{"formula": "Al", "sg": "No. 225", "case": "stretched along [111], otherwise unconstrained", "xc": "r2SCAN", "length of the most stretched Al–Al bond at 0% tensile strain [Å]": 2.820, "length of the most stretched Al–Al bond at 1% tensile strain [Å]": 2.836, "length of the most stretched Al–Al bond at 2.5% tensile strain [Å]": 2.861, "length of the most stretched Al–Al bond at 5% tensile strain [Å]": 2.904, "length of the most stretched Al–Al bond at 7.5% tensile strain [Å]": 2.948, "length of the most stretched Al–Al bond at 10% tensile strain [Å]": 2.994}
{"formula": "AuAl2", "sg": "Fm-3m", "case": "fluorite-type structure, in shear on (001) along [100], other stresses relaxed", "xc": "r2SCAN", "interatomic distance of the Al-Al neighbours stretched most by the load at 0% strain in shear [Å]": 3.003, "interatomic distance of the Al-Al neighbours stretched most by the load at 1.4% strain in shear [Å]": 3.032, "interatomic distance of the Al-Al neighbours stretched most by the load at 3.5% strain in shear [Å]": 3.086, "interatomic distance of the Al-Al neighbours stretched most by the load at 7% strain in shear [Å]": 3.199, "interatomic distance of the Al-Al neighbours stretched most by the load at 10.5% strain in shear [Å]": 3.352, "interatomic distance of the Al-Al neighbours stretched most by the load at 14% strain in shear [Å]": 3.483}